a-In-Ga-O (cation ratio In:Ga = 1:5), O atom (bonded to 3 Ga; 3.56 Å from the defect) at an O vacancy holding two H (charge 0; as two H on metals; the missing O was bonded to 1 In and 2 Ga; nearest metals Ga at 2.0 Å, In at 2.0 Å, Ga at 2.4 Å, Ga at 3.0 Å and Ga at 3.2 Å) | HSE06 on r2SCAN geometries (remark: such values missed their lab check; a learned potential made the glass) | quadrupole coupling C_Q of ¹⁷O 5.03 MHz
a-In-Zn-O (cation ratio In:Zn = 1:3), O atom (bonded to 1 In and 3 Zn; 3.54 Å from the defect) at interstitial H (charge +1; as a hydroxyl; nearest metals Zn at 2.4 Å, Zn at 2.5 Å, In at 2.6 Å, In at 2.7 Å and In at 2.7 Å) | r2SCAN (remark: such values missed their lab check; a learned potential made the glass) | quadrupole coupling C_Q of ¹⁷O -1.24 MHz | field-gradient asymmetry η 0.71
a-Ga-Zn-O (cation ratio Ga:Zn = 2:1), O atom (bonded to 2 Ga and 1 Zn; 2.60 Å from the defect) at an O vacancy (charge 0; the missing O was bonded to 2 Ga and 1 Zn; nearest metals Ga at 1.2 Å, Ga at 1.5 Å, Zn at 2.7 Å, Ga at 3.5 Å and Zn at 3.6 Å) | LAK on r2SCAN geometries (remark: such values missed their lab check; a learned potential made the glass; includes a lasting rearrangement of the glass) | quadrupole coupling C_Q of ¹⁷O 4.85 MHz
amorphous Ga2O3, O atom (bonded to 3 Ga; 3.21 Å from the defect) at an O vacancy (charge +2; the missing O was bonded to 3 Ga; nearest metals Ga at 1.6 Å, Ga at 2.1 Å, Ga at 2.2 Å, Ga at 3.1 Å and Ga at 3.3 Å) | r2SCAN (remark: such values missed their lab check; a learned potential made the glass; includes a lasting rearrangement of the glass) | quadrupole coupling C_Q of ¹⁷O 5.61 MHz | field-gradient asymmetry η 0.39